First-principles data

N2H4 adsorbed on the Ru(0001)(2×2)-O surface with O in hcp hollows at 1/4 ML, coverage 0.99 per nm², intact / rev-vdW-DF2 / minimum N-Ru distance between adsorbate N and surface Ru: 2.19 Å